Computed values

When Pd5IrGeSi2 [Amm2] is calculated with PET-OMat-S (machine-learned potential), the energy of formation is -0.57 eV/atom.